Computed values

Formula, Space group, Case, Theory, Remark, Result
TaPt6Pb, P4/mmm, -, DFT-PBEsol, -, C33 292.2 GPa; C44 37.35 GPa; polycrystalline Poisson's ratio ν (Hill average) 0.381; longitudinal sound speed in the polycrystalline material 3.880 km/s; transverse acoustic velocity vT in polycrystalline form 1.702 km/s; Debye characteristic temperature from elastic data 226.0 K
1T-PdSe2, -, input structure in space group C2/m, r2SCAN-L, -, D(E) averaged from about 0.2 eV below to about 0.2 eV above EF 0.404 states/eV per atom; average vF 5.155 10⁵ m/s
orthorhombic ZnAlNO, Pmc2_1, -, LAK, doubtful, hole effective mass mh* harmonically averaged over directions 1.020 m₀
trigonal ordered Zr0.75Ti0.25As, P3m1, -, hybrid DFT (HSE06), -, D(E) averaged from about 0.2 eV below to about 0.2 eV above EF 0.265 states/eV per atom
trigonal Hf6C, P-31m, -, hybrid DFT (HSE06), without LO-TO splitting, top zone-centre optical mode 565 1/cm
monoclinic MgCdScN, Pm, "Pm ordered phase, 33% dissimilar pairs", hybrid DFT (HSE06), doubtful: it includes the strain energy of another functional's geometry, energy relative to the P2/m ordering -14.26 meV atom⁻¹
hexagonal LuVN2, P6_3/mmc, -, hybrid DFT (HSE06), -, calculated electronic band gap 0.44 eV
rhombohedral BaGdS2, R-3m, (0001) in-plane biaxial strain of -2.4%, DFT-PBEsol, -, magnetic moment per atom 1.72 μB/atom
HgZn3Se2Te2, R3m, -, DFT-PBEsol, -, calculated electronic band gap 0.00 eV
BaLi2SiS3Se, P1, -, DFT-PBEsol, doubtful: it relaxed to a cell whose proportions differ from the given one's by over 8%, median energy of optical excitations 6.195 eV
hexagonal Mn4GaC2As, P-6m2, P = 3 GPa, DFT-PBEsol, -, reflectivity R(λ = 589 nm) 51.48 %; n at 589 nm 3.666; extinction coefficient at 589 nm 2.907; n at 193 nm 1.513; extinction coefficient at 193 nm 2.773
monoclinic C4Br2F6Te, C2/c, P = 3 GPa, rev-vdW-DF2, -, electron effective mass m* 3.28 m₀